Computed values

## aminated m-HfO₂(001) bearing 3.8 μ-NH₂ and 3.8 μ-OH per nm², recoil ejection of Hf from the surface, kick along the outward normal to the Hf atom, which has 5 Hf-O and 1 Hf-N bonds to the surface and lies 2.15 Å below the highest atom, 1.06 nm² cell at 0 K, one trajectory after a recoil of 12.29 eV, the departing fragment being the kicked atoms with any ligands that hung on them, less any that have broken away
r2SCAN molecular dynamics results
remark: may be off, as the trajectory didn't conserve energy well
surface-normal kinetic energy of the escaping fragment at 14.8 fs: 9.86 eV
surface-normal kinetic energy of the escaping fragment at 31.3 fs: 7.01 eV
surface-normal kinetic energy of the escaping fragment at 50.8 fs: 4.95 eV
surface-normal kinetic energy of the escaping fragment at 76.3 fs: 2.74 eV
surface-normal kinetic energy of the escaping fragment at 109.3 fs: 1.92 eV
surface-normal kinetic energy of the escaping fragment at 154.3 fs: 1.12 eV

## rearranged amorphous InGaZnO₄ with OH, then modified by adding 5.2 HF per nm², recoil ejection of ZnF from the surface, ZnF (bridging ligands included) given a 10.98 eV kick normal to and out of the surface, 3 Zn-O, 1 Zn-F and 1 F-Zn bonds to the surface, Zn lying 3.80 Å below the top atom, 1.16 nm² lateral cell, 0 K, one MD run, desorbing fragment = kicked atoms with retained ligands, minus any that broke loose
r2SCAN molecular dynamics results
remark: may be off, as the trajectory didn't conserve energy well; a learned potential made the glass
surface-normal kinetic energy of the escaping fragment at 101.79 fs: 2.32 eV
surface-normal kinetic energy of the escaping fragment at 124.11 fs: 2.00 eV
surface-normal kinetic energy of the escaping fragment at 148.11 fs: 1.61 eV
surface-normal kinetic energy of the escaping fragment at 179.61 fs: 0.96 eV
surface-normal kinetic energy of the escaping fragment at 212.39 fs: 0.79 eV
surface-normal kinetic energy of the escaping fragment at 263.39 fs: 0.30 eV